First-principles data

PBEsol predicts that a (10-10)-oriented trigonal Al2Cu surface (No. 164) (12.3 Å thick) (remark: doubtful) has a D(E) averaged from about 0.2 eV below to about 0.2 eV above EF of 0.343 states/eV per atom.
PBE gives a film, in (10-10) orientation, of Re3Co (thickness ~9 Å, W replacing the outermost Re atoms) a D(E) averaged from about 0.2 eV below to about 0.2 eV above EF of 1.115 states/eV per atom.
rVV10 gives rhombohedral SnMgTiTe4 (No. 160) a D(E) averaged from about 0.2 eV below to about 0.2 eV above EF of 0.505 states/eV per atom, a spin polarization near EF of 55.03 % and a largest single-site spin moment (m_max) of 0.362 μ_B.
r²SCAN gives a (001)-oriented orthorhombic Ba2CuO3 surface (No. 71) (12.9 Å thick) (remark: doubtful) a D(E) averaged from about 0.2 eV below to about 0.2 eV above EF of 0.113 states/eV per atom.
SCAN predicts that a (11-20)-oriented rhombohedral Si2CGe surface (No. 160) (10.0 Å thick) (remark: doubtful) has a D(E) averaged from about 0.2 eV below to about 0.2 eV above EF of 0.278 states/eV per atom.
LDA gives the (001) surface of MnFe2CoNi2 (P2/m) (6.1 Å film) a D(E) averaged from about 0.2 eV below to about 0.2 eV above EF of 0.982 states/eV per atom and a largest single-site spin moment (m_max) of 3.032 μ_B.
r²SCAN gives hexagonal nickel antimonide a D(E) averaged from about 0.2 eV below to about 0.2 eV above EF of 0.486 states/eV per atom and a Fermi velocity averaged over the Fermi surface of 6.379 10⁵ m/s.
PBE predicts that the (001) surface of Fe2Ni3 (Immm) (6.3 Å film) has a D(E) averaged from about 0.2 eV below to about 0.2 eV above EF of 1.121 states/eV per atom, a spin polarization near EF of -73.35 % and a largest single-site spin moment (m_max) of 2.725 μ_B.
r²SCAN gives a (100)-oriented tetragonal Y2Pd2Pb surface (No. 127) (11.6 Å thick) a D(E) averaged from about 0.2 eV below to about 0.2 eV above EF of 0.469 states/eV per atom.
LDA gives a film, in (111) orientation, of gold (thickness ~12 Å, Ni replacing the outermost Au atoms) a D(E) averaged from about 0.2 eV below to about 0.2 eV above EF of 1.630 states/eV per atom, a spin polarization near EF of -74.44 % and a largest single-site spin moment (m_max) of 0.576 μ_B.
PBE+D3(BJ) predicts that a two-dimensional (2D) nanosheet of 2H-vanadium disulfide (4 layers thick) has a D(E) averaged from about 0.2 eV below to about 0.2 eV above EF of 0.389 states/eV per atom, a spin polarization near EF of -29.08 % and a largest single-site spin moment (m_max) of 0.781 μ_B.
PBE gives the (001) surface of TiB (Pnma) (11.3 Å film) a D(E) averaged from about 0.2 eV below to about 0.2 eV above EF of 0.693 states/eV per atom.
PBE predicts that the (100) surface of RuNiSi4 (C2/m) (12.4 Å film) has a D(E) averaged from about 0.2 eV below to about 0.2 eV above EF of 0.350 states/eV per atom.
PBEsol gives a (0001)-oriented α-titanium(III) oxide surface (9.3 Å thick) a D(E) averaged from about 0.2 eV below to about 0.2 eV above EF of 1.007 states/eV per atom.
LDA gives a (010)-oriented orthorhombic FeNiB2 surface (No. 31) (10.2 Å thick) a D(E) averaged from about 0.2 eV below to about 0.2 eV above EF of 0.716 states/eV per atom.
PBEsol predicts that a (0001)-oriented α-zirconium surface (12.8 Å thick) has a D(E) averaged from about 0.2 eV below to about 0.2 eV above EF of 1.249 states/eV per atom.